Calculated properties

According to r2SCAN on HSE06 geometries, the point defect Ag_{C} in carbon in No. 227 (charge +2, spin 1/2, about C3v symmetry, nucleus: C with 3 C at 1.47 to 1.50 Å and 1 Ag at 1.90 Å, 3.16 Å from the atom with the most spin, mean of 3 alike) (remark: in a test radical the isotropic part was over 25% off the all-electron value) has an isotropic ¹³C hyperfine coupling a of 7.20 MHz and an axial ¹³C hyperfine coupling b (A∥ = a + 2b) of 4.92 MHz.
At the PBEsol on HSE06 geometries level, Sc on Si's site in 4H-SiC in P63mc (4H polytype, charge 0, spin 1/2, on the quasi-cubic site of Si, about Cs symmetry, nucleus: C with 4 Si at 1.87 to 1.90 Å, 2.82 Å from the atom with the most spin, mean of 2 alike) shows an isotropic ¹³C hyperfine coupling a of 6.11 MHz, an axial ¹³C hyperfine coupling b (A∥ = a + 2b) of 6.96 MHz and a net spin on the atom (in its Voronoi cell) of 0.064 electrons.